β-BFO, (100) slab, 11.1 Å film by r²SCAN+rVV10 (remark: not the ground state) → ionization energy 5.33 eV
Hf$_5$NbFe$_4$ (space group P4/mmm, #123) by DFT-PBEsol → lattice parameter a 3.110 angstrom, cell length c 16.31 angstrom, density 12.72 g cm⁻³, mean nearest-neighbour (NN) spacing 2.713 angstrom, minimum nearest-neighbour distance 2.684 angstrom
Ag$_{10}$FeCu$_5$ (space group P4mm, #99), middle pair by DFT-r2SCAN → closest separation of the Fe atom pair 4.075 angstrom
VCr$_2$ (space group I4/mmm, #139), (001) slab, 4.3 Å film by PBEsol+SOC (remark: doubtful) → DOS within ~0.2 eV of E$_F$ 1.335 states/eV per atom, highest spin magnetic moment among all atomic sites 1.942 μB, maximum magnitude of the site-projected orbital moment 0.014 μB
Ga$_3$N$_2$P (space group R3, #146), In replacing Ga (next to 3 N and 1 P), 1 in 24 by DFT-HSE06 → lattice parameter a 5.933 angstrom, cell length c 16.79 angstrom, mean dopant-site bond length (CN = 4) 2.287 angstrom, ΔV$_{atom}$/V$_{atom}$ 1.069 %
Sc$_4$BiSb$_2$ (space group I$\bar{4}$2d, #122), neutral vacancy on the Sb sublattice, 28-atom cell by DFT-r2SCAN → DOS within ~0.4 eV of E$_F$ 1.068 states/eV per atom
Fe3Al2Ge (space group P63/mmc), Cu substituting for Fe, 1 in 18 by DFT-r2SCAN → lattice parameter a 4.879 angstrom, cell length c 7.553 angstrom, mean dopant-site bond length (CN = 12) 2.635 angstrom, ΔV$_{atom}$/V$_{atom}$ 0.178 %
SnPt$_2$S$_4$Se$_2$ (space group P3m1, #156), neutral vacancy on the S sublattice (site 4 of 4), 36-atom cell by r²SCANh → computed max. energy gap near E$_F$ 0.772 eV, computed ε(lowest unoccupied) − ε(highest occupied) 0.772 eV
Co$_2$CuAl$_2$ (space group I4/mmm, #139) by DFT-PBEsol → DOS within ~0.2 eV of E$_F$ 0.812 states/eV per atom, near-E$_F$ spin polarization -58.79 %, isotropic shear modulus μ (Hill approximation) 70.56 GPa, polycrystalline Young's modulus (Hill) 184.3 GPa, elastic stiffness coefficient c$_{11}$ 211.5 GPa, elastic stiffness coefficient c$_{12}$ 128.6 GPa
CoPt$_3$ (space group Pm$\bar{3}$m, #221), vanadium replacing Co, 1 in 8 by DFT (LDA) → DOS within ~0.4 eV of E$_F$ 1.389 states/eV per atom, near-E$_F$ spin polarization -38.22 %, net magnetic moment of the simulation cell (spin only) 16.92 μB, highest spin magnetic moment among all atomic sites 1.844 μB
ZrAuGa (space group P6$_3$mc, #186) by PET-OMat-S (machine-learned potential) → elastic stiffness coefficient c$_{44}$ 62.93 GPa, Poisson's ratio (Hill) 0.290, polycrystalline longitudinal elastic wave velocity v$_l$ 4.301 km s⁻¹, isotropic aggregate V$_S$ 2.339 km s⁻¹, θ$_D$ from elastic constants 291.7 K
NiAgCu$_2$ (space group P4/mmm, #123), neutral vacancy on the Cu sublattice, 32-atom cell, from the pure elements by MS0 (remark: doubtful: it includes the strain energy of another functional's geometry) → energy of formation 1.26 eV
La2IrAg (space group R-3m) by DFT-HSE06 (remark: doubtful) → DOS within ~0.2 eV of E$_F$ 0.313 states/eV per atom
Sr$_2$ZnO$_3$ (space group Immm, #71), S replacing O (next to 1 Zn), 1 in 15 by r²SCAN+D4 → substitution energy E$_{sub}$ 2.22 eV
Ca$_2$SnSe$_4$ (space group Pbam, #55), (010) slab, 11.7 Å film by TASK → EA 4.00 eV
corundum-type indium(III) oxide (space group R$\bar{3}$c, #167), P replacing In, 1 in 16 by SevenNet-l3i5+D3(BJ) (machine-learned potential) → substitution energy E$_{sub}$ 1.60 eV